With TASK on r²SCAN geometries, we obtain for MgZnO2 (Pmc21) with Mo on 6.25% of the Zn sites (1.3×10²¹ cm⁻³) (ordered alloy, periodic array of neutral dopants, at the undoped r2SCAN lattice, site symmetry 1, no spin-orbit coupling) (remark: not checked against measurements; another form is close in energy, and other methods may prefer it) a calculated mean energy of the fourth-lowest majority-spin impurity band in the gap (above the valence band edge) of 3.21 eV, a calculated bottom of the fourth-lowest majority-spin impurity band in the gap (above the valence band edge) of 3.17 eV, a calculated top of the fourth-lowest majority-spin impurity band in the gap (above the valence band edge) of 3.22 eV, a filling of the fourth-lowest majority-spin impurity band in the gap of 100 %, a share on Mo of the fourth-lowest majority-spin impurity band in the gap of 72 % and a share on Mo's neighbors of the fourth-lowest majority-spin impurity band in the gap of 21 %.